Formula, Symmetry, System, Method, Remark, Result
Si₂C₃, No. 74, biaxially strained by +2.4% in the (010) plane, GFN1-xTB (tight binding), "doubtful: the k-mesh, or the interpolation on it, may be too coarse", density of electronic states g(E) within roughly 0.2 eV on either side of the Fermi level 0.214 states/eV per atom
Ga₂AlAs₃, No. 36, uniaxially strained by -0.5% along [100], DFT (PBEsol), -, V/N 22.9 Å³/atom
Pb2ZnO2Cl2, C2/m, -, rev-vdW-DF2, -, V/N 20.2 Å³/atom
HgVF₆, No. 148, -, DFT (r2SCAN), -, density of electronic states g(E) within roughly 0.2 eV on either side of the Fermi level 0.554 states/eV per atom; DOS spin polarization near E_F 100 %; maximum local spin moment 0.977 μB